HSE06 gives a 2D form of ordered Ge2PBr0.5Cl0.5 a calculated lowest direct bandgap of 1.849 eV.